DFT results

compound; symmetry; system; functional; result
H6PdPt; R-3, no. 148; (10-10)-plane biaxial strain: -0.8%; HSE06; lowest ω_opt(Γ) (< 0 if imaginary) 145.9 cm^-1
CuPdZn; I4mm, no. 107; constrained to the PdAuZn lattice; HSE06; lowest ω_opt(Γ) (< 0 if imaginary) 115.3 cm^-1
As2BiSb; R3m, no. 160; -; LDA; lowest ω_opt(Γ) (< 0 if imaginary) 50.98 cm^-1
MoNb5; Cmmm, no. 65; uniaxially strained by -1.2% along [010]; MACE-MPA-0 (machine-learned potential); lowest ω_opt(Γ) (< 0 if imaginary) 120.8 cm^-1
Ge2Ru; C2/m, no. 12; under 20 GPa pressure; PET-OMAD-S (machine-learned potential); lowest ω_opt(Γ) (< 0 if imaginary) 140.9 cm^-1
Br5CaClCr; P1, no. 1; -; r2SCAN+rVV10; lowest ω_opt(Γ) (< 0 if imaginary) 43.48 cm^-1
Cs4Li4PoTe3; I4mm, no. 107; -; PET-MAD-S 1.6 (machine-learned potential); lowest ω_opt(Γ) (< 0 if imaginary) 46.85 cm^-1
Ba4GeS5; I4; -; PBEsol; "lowest ω_opt(Γ) (< 0 if imaginary) -64.07 cm^-1; orientationally averaged electronic relative permittivity ε_r,∞ 5.842; mean long-wavelength refractive index 2.417; optical anisotropy Δn (n_e − n_o) -0.136"
AlN2Sc; P4/mmm, no. 123; (001)-plane biaxial strain: +1.2%; r²SCAN; lowest ω_opt(Γ) (< 0 if imaginary) 61.03 cm^-1
H4NaSc; Cmcm, no. 63; -; r²SCAN; "lowest ω_opt(Γ) (< 0 if imaginary) -330.9 cm^-1; orientationally averaged electronic relative permittivity ε_r,∞ 4.202; mean long-wavelength refractive index 2.050"
Cs2GeHgS4; C2, no. 5; constrained to the Cs2HgSnS4 lattice; r²SCAN; "lowest ω_opt(Γ) (< 0 if imaginary) 36.82 cm^-1; orientationally averaged electronic relative permittivity ε_r,∞ 4.374; mean long-wavelength refractive index 2.091"
AgMg2GaO4; I-42m; -; SevenNet-0 (machine-learned potential); lowest ω_opt(Γ) (< 0 if imaginary) 72.00 cm^-1